Calculated properties

Formula; Symmetry; Case; Theory; Remark; Result
ZrF₂Cl⁺ → ZrFCl⁺ + F (gas phase); -; -; ωB97M-V//ωB97X-D3(BJ); not checked against measurements; dissociation energy D_0 6.14 eV
bare a-InGaZnO₄; -; "surface O atom (bonded to Ga, Zn and In, and to Sn of the adsorbate; 1.7 Å below the adsorbate-free surface's top heavy atom) beside intact adsorbed Sn(NMe2)4, surface coverage 0.86 nm⁻²"; r²SCAN ΔSCF on r²SCAN+rVV10 geometries; "its lab check passed, but had no case like this; one small patch, and a learned potential made the glass"; "O 1s core-electron binding energy (CEBE) from the adsorbate-free substrate's vacuum level on a scale anchored to one measured line 536.10 eV; XPS chemical shift of O 1s from the substrate component 0.06 eV; initial-state contribution to the substrate-referenced oxygen 1s binding-energy shift 0.30 eV; O 1s core-level shift from the substrate line (final-state part only) -0.24 eV"
In-Ga-Zn oxide (amorphous, 3:1:1 metal atomic ratio); -; "In atom (bonded to 6 O; 3.34 Å from the defect) at interstitial H (charge +1; as a hydroxyl; nearest metals In at 2.4 Å, In at 2.5 Å, In at 2.6 Å, Ga at 3.1 Å and In at 3.1 Å)"; r²SCAN; "not checked against measurements; a learned potential made the glass; without the cell's charged background, about 0.2 eV higher per unit of positive charge; with the core hole its sign may differ"; "initial-state In 1s core-level binding energy shift relative to the In average in the defect-free film -0.14 eV; initial-state chemical shift of the In 1s XPS binding energy from the same atom's defect-free value 0.08 eV"
ordered Hf₀.₅Zr₀.₅O₂; Cmmm; S substituting for O, at the 4j Wyckoff position with 2 Hf and 1 Zr nearest neighbors at an average distance of 2.10 Å; r²SCAN; -; "shortest S–O bond length, q = +6 1.51 Å; S off-site displacement, q = +6 1.84 Å; shortest S–O bond length, q = +4 1.60 Å; S off-site displacement, q = +4 1.76 Å"
AlB2-type BaGa2; P6/mmm; r2SCAN structure; r²SCAN + Boltzmann transport with a constant relaxation time; "this method missed its lab check on Hall coefficients for a constant mean free path; the mean Hall coefficient's sign depends on the scattering that is assumed; so anisotropic that a polycrystal's value can lie far from the mean"; "low-field Hall coefficient R0 for H ∥ a at T = 295 K -11.4 ×10⁻¹⁰ m³/C; weak-field ordinary Hall constant at 295 K for a c-axis field (positive if hole-like) 36.8 ×10⁻¹⁰ m³/C; ordinary Hall coefficient R0 in the weak-field limit at 295 K, averaged over directions (negative for electron-like carriers) 4.68 ×10⁻¹⁰ m³/C"
dipolar dissociation (DD) channel e⁻ + (CF₃)₂C=CH₂ → F⁻ + [CF₃C(CF₂)CH₂]⁺ + e⁻ (gas phase); -; parent molecule: hexafluoroisobutene; B2GP-PLYP-D3(BJ)//ωB97X-D3(BJ); not checked against measurements; thermodynamic threshold energy at 0 K 9.53 eV
tetragonal (P42/nmc) ZrO2 with Y on 6.25% of the cation sites and compensating vacancies on 1.56% of the O sites; -; clamped to the polar phase's (111) plane at +1% biaxial strain, in its own lowest orientation, one quasi-random Zr30Y2O63 cell; GGA-PBEsol; not checked against measurements; direction-averaged optical permittivity 5.46
bare Cu(111) surface; -; "tetrakis(dimethylamido)zirconium adsorbed on a full inhibitor layer of acetic acid (bound by AcOH → C2H3O2* + ½ H2; 6.7 per nm²), less one molecule per cell,, in-plane cell area 1.48 nm²"; optB88-vdW//r²SCAN+rVV10; not checked against measurements; adsorption energy of the intact molecule, negative when bound -0.99 eV